When orthorhombic K2MnSe2 (space group Ibam, #72) (300 K) is calculated with r2SCAN+rVV10, the κ_ph is 1.4 W/(m K), the lattice contribution to thermal conductivity in the isotopically pure limit is 1.4 W/(m K), the lattice thermal conductivity κ_L for 100 nm grains is 1.1 W/(m K), the lattice thermal diffusivity α_L is 1.0 mm²/s, the volumetric heat capacity at constant volume is 1.36 MJ/(m³ K) and the mode-heat-capacity-weighted average anharmonic linewidth as a percentage of frequency is 2.9.
When cubic LiGaSi (space group F-43m, #216) is calculated with DFT (r2SCAN), the mean on-site interatomic force constant (IFC) for Li is 44 N/m, the mean on-site interatomic force constant (IFC) for Ga is 146 N/m and the mean on-site interatomic force constant (IFC) for Si is 139 N/m.
We ran r2SCAN + SOC on electrons as charge carriers in skutterudite IrAs3 (remark: The undoped crystal's own electrons and holes change the coefficient by 10 μV/K or more up to 10¹⁹ per cm³ at 600 K and up to 10¹⁹ at 900 K, and the second set's often at heavier doping and lower temperature too. Those values, of which some even have their sign reversed, hang on the gap, and on giving electrons and holes the same relaxation time. r2SCAN usually makes a gap too narrow. HSE06 gives these bands a gap of 0.78 eV) and found that its Seebeck coefficient α for a doping density of 1e+18/cm³ at 600 K is -69 μV K⁻¹, its Seebeck coefficient α for a doping density of 1e+19/cm³ at 600 K is -509 μV K⁻¹, its Seebeck coefficient α for a doping density of 1e+20/cm³ at 600 K is -332 μV K⁻¹ and its Seebeck coefficient α for a doping density of 1e+21/cm³ at 600 K is -148 μV K⁻¹.
When Ba2Sc2O5 (space group P4/mmm) (at 300 K) is calculated with DFT (r2SCAN), the κ_ph is 3.0 W/(m K), the lattice contribution to thermal conductivity in the isotopically pure limit is 3.0 W/(m K), the lattice thermal conductivity κ_L for 100 nm grains is 2.5 W/(m K), the lattice thermal diffusivity α_L is 1.4 mm²/s, the volumetric heat capacity at constant volume is 2.21 MJ/(m³ K) and the mode-heat-capacity-weighted average anharmonic linewidth as a percentage of frequency is 5.0.
When cotunnite-type CaH2 (space group Pnma) (at 600 K) is calculated with DFT (r2SCAN), the cubic-to-harmonic force ratio in percent at classical thermal displacements is 27, the % of heat-carrying phonon scattering from 4ph processes is 19 and the wave-like tunneling share of κ_L in percent is 12.
When monoclinic SrMoF5 (space group C2/c, #15) is calculated with r2SCAN+U, the mean on-site interatomic force constant (IFC) for Sr is 131 N/m, the mean on-site interatomic force constant (IFC) for Mo is 439 N/m and the mean on-site interatomic force constant (IFC) for F is 110 N/m.
When hexagonal La3MnInS7 (space group P6_3, #173) is calculated with DFT (r2SCAN), the distance to the convex hull is 0.0 meV atom⁻¹, the E_coh per atom is 5.11 eV per atom and the mass density is 4.69 g/cc.
When Fe2O3 (space group Pna21) (at 600 K) is calculated with r2SCAN+U, the intragrain lattice thermal conductivity along a for a grain size of 100 nm is 2.5 W/(m K), the κ_L along b in a single 100 nm grain is 2.0 W/(m K) and the grain-interior phonon thermal conductivity parallel to c at 100 nm grain size is 1.8 W/(m K).